Simulation summary

Task: estimate the DFT (r2SCAN) result for Ti4Cu2O (space group Fd-3m, No. 227).
Answer: shear modulus 88 GPa and Young's modulus 224 GPa

Q: What does r²SCAN+U give for In2Cr2O7 (space group C2/m, No. 12)?
A: The shear modulus is 51 GPa and the Young's modulus is 137 GPa.